Simulation summary

Calculations on Zn2Ca3Sr4 (010) in C2/m (8.5 Å thick layer) with HSE yield a work function of 2.7 eV.
Calculations on the (11-20) surface of SrCa2Zn2Ga2 in R-3m (9.0 Å film) with HSE yield a density of states within about 0.2 eV of the Fermi level of 0.278 states/eV per atom.
With rev-vdW-DF2, we obtain for GaAl2P2As (010) in Imm2 (3.9 Å thick layer) an ionization potential of 5.9 eV.
Calculations on a Co_Mg^× center in GaCo6MgC2 in Fm-3m (relative to the pure elements, supercell of 40 atoms) with optB86b-vdW (remark: doubtful: it includes the strain energy of another functional's geometry) yield a formation energy of 1.6 eV.
Calculations on SnRhLu (10-10) in P-62m (19.5 Å thick layer) with GGA-PBEsol yield a density of states within about 0.2 eV of the Fermi level of 0.632 states/eV per atom.
Calculations on an As_Te center in Cu2MgGeTe4 in I-42m (x_As = 12.5%) with r²SCAN yield a lattice constant a of 6.107 Å, a lattice constant c of 11.81 Å, a mean distance from the doped site to its 4 nearest neighbours of 2.429 Å and a change in volume per atom of -3.232 %.
With r²SCAN, we obtain for Mn substituting for Ru in PrRu4As12 in Im-3 (1 in 8) a density of states within about 0.4 eV of the Fermi level of 0.424 states/eV per atom, a spin polarisation near the Fermi level of 42.52 %, a net spin moment of the cell of 7.31 μB and a largest spin moment on one atom of 2.918 μB.
With optB88-vdW, we obtain for TiNi4 in I4/m a density of states within about 0.4 eV of the Fermi level of 1.257 states/eV per atom.
With HSE, we obtain for a (110) film of La2Sc (about 10 Å thick, with Ag for the outermost La) a calculated band gap of 0.0 eV.
Calculations on hexagonal YH3O3 (0001) (8.7 Å thick layer) with SCAN yield an ionization potential of 5.6 eV.
With DFT-LDA, we obtain for VHf3N4 in Pm-3m (remark: not the ground state; doubtful: it includes the strain energy of another functional's geometry) an energy of mixing from HfN and VN in the Fm-3m structure of 62.88 meV/atom.
Calculations on CaSrBa2Li4P4 in C2/m with HSE yield a calculated band gap of 1.5 eV.
Calculations on a v_Ni^× center in NiCo3 in P63/mmc (Co-rich environment, 24 atoms per supercell) with PET-OMat-S (machine-learned potential) yield a formation energy of 1.7 eV.
Calculations on AlCr2B2 MAB phase (100) (4.4 Å thick layer) with GGA-PBEsol yield a work function of 4.3 eV.
Calculations on Ba2Pt3Zn6 in P-62m with r²SCAN yield a density of states within about 0.4 eV of the Fermi level of 0.381 states/eV per atom.
Calculations on AgBaSbSe3 in P21/m with GGA-PBEsol (remark: doubtful) yield a mean electronic relative permittivity of 11.12 and a long-wavelength refractive index (mean over directions) of 3.335.
With GGA-PBEsol, we obtain for BiSc4Te2Se in P2/m a lattice constant a of 7.039 Å, a lattice constant b of 4.039 Å and a lattice constant c of 7.062 Å.
Calculations on CaRb2Cl2I2 (100) in I4/mmm (10.6 Å thick layer) with optB88-vdW yield an ionization potential of 5.5 eV.
With HSEsol, we obtain for the (010) surface of IrSiTe in P21/c (9.4 Å film) (remark: doubtful: it includes the strain energy of another functional's geometry) a surface energy of 1.7 J/m2.
With DFT-LDA, we obtain for In4RhSc5 (101) in P4/mmm (12.5 Å thick layer) (remark: doubtful: it includes the strain energy of another functional's geometry) a surface energy of 1.6 J/m2.
Calculations on the (11-20) surface of NiAgCu2 in R3m (5.2 Å film) with GGA-PBEsol yield a density of states within about 0.2 eV of the Fermi level of 0.755 states/eV per atom, a spin polarisation near the Fermi level of -41.88 % and a largest spin moment on one atom of 0.437 μB.
With HSE, we obtain for Nb substituting for Ta (next to 13 Ta and 1 Te) in a sheet of Ta5Te2 (1 in 20) a density of states within about 0.4 eV of the Fermi level of 0.478 states/eV per atom.
Calculations on CaCs2I2Cl2 in I4/mmm with r²SCAN yield a calculated band gap of 4.6 eV.
Calculations on the (101) surface of SrRh2As2 in I4/mmm (19.1 Å film) with r²SCAN yield a mean distance to the nearest neighbour of 2.575 Å, a distance between the film's outermost nuclei of 18.21 Å and a shortest distance between two atoms of 2.347 Å.
Calculations on NbRbCl6 (11-20) in R-3 (9.4 Å thick layer) with r²SCAN yield a calculated smallest direct gap of 2.664 eV.
Calculations on Ba3Ag3Al2CdGe6 in F222 with PET-OMAD-S (machine-learned potential) yield a formation energy of -0.4 eV/atom.
Calculations on TaAu2Cu in P4mm with rev-vdW-DF2 yield a density of states within about 0.2 eV of the Fermi level of 0.623 states/eV per atom and a mean Fermi velocity of 4.637 10⁵ m/s.
With GGA-PBEsol, we obtain for UCs2Br6 (111) in Fm-3m (6.4 Å thick layer) a mean distance to the nearest neighbour of 2.959 Å, a distance between the film's outermost nuclei of 3.157 Å and a shortest distance between two atoms of 2.753 Å.
With HISS, we obtain for the (10-10) surface of Na3Ba3PBi2 in P-62m (7.2 Å film) a calculated band gap of 0.5 eV.
With HSE, we obtain for a Cd_Cu center in Cu2BeSiTe4 in I-42m (x_Cd = 25%) a calculated widest gap near the Fermi level of 0.376 eV and a calculated gap between filled and empty levels of 0.000 eV.
Calculations on CoIr4 in I4/m with HSE12s yield a calculated band gap of 0.0 eV.
Calculations on a Hf_Nb center (site 2 of 5) in CrNb5CN5 in Pm (1/10 substitution) with HISS (remark: not the ground state; doubtful) yield a net spin moment of the cell of 6.211 μB.